With DFT-r2SCAN, we obtain for LaAgSe (space group No. 62) a cell volume per atom of 27.0 Å³/atom. With DFT-r2SCAN, we obtain for KNa$_{2}$Cu$_{2}$AgP$_{2}$ (space group No. 13) a cell volume per atom of 20.6 Å³/atom. Calculations on Cs$_{2}$BaSrBr$_{6}$ (space group No. 14) with DFT-r2SCAN yield a cell volume per atom of 43.4 Å³/atom. Calculations on MgRhSn$_{2}$ (space group No. 62) with DFT-r2SCAN yield a cell volume per atom of 20.4 Å³/atom. Calculations on NaPt4Si3 (space group P4/mmm) with DFT-r2SCAN yield a cell volume per atom of 16.1 Å³/atom. With r2SCAN+rVV10, we obtain for MgInAlAs$_{2}$Te (space group No. 9) a cell volume per atom of 27.6 Å³/atom. Calculations on KBa2LaPd4 (space group P21/m) with DFT-r2SCAN yield a cell volume per atom of 29.4 Å³/atom. Calculations on MgMn4N5 (space group P1) with DFT-r2SCAN yield a cell volume per atom of 11.1 Å³/atom. With DFT-r2SCAN, we obtain for Be$_{4}$Si$_{3}$BC$_{3}$N (space group No. 186) a cell volume per atom of 8.7 Å³/atom. With DFT-r2SCAN, we obtain for Ba$_{24}$Zr$_{3}$RuO$_{31}$S (space group No. 25) a cell volume per atom of 20.9 Å³/atom. With DFT-r2SCAN, we obtain for CsInW$_{2}$O$_{8}$ (space group No. 164) a cell volume per atom of 20.4 Å³/atom. Calculations on Sc6Hf2WC8 (space group P-31m) with DFT-r2SCAN yield a cell volume per atom of 13.1 Å³/atom. With DFT-r2SCAN, we obtain for TaWC$_{2}$ (space group No. 194) a cell volume per atom of 10.7 Å³/atom. Calculations on K$_{12}$Ti$_{12}$TeS$_{29}$ (space group No. 5) with r2SCANh yield a cell volume per atom of 24.5 Å³/atom. With r2SCAN+rVV10, we obtain for ScSbO$_{4}$ (space group No. 109) a cell volume per atom of 11.8 Å³/atom. Calculations on half-Heusler TaCoSn with DFT-r2SCAN yield a cell volume per atom of 17.3 Å³/atom.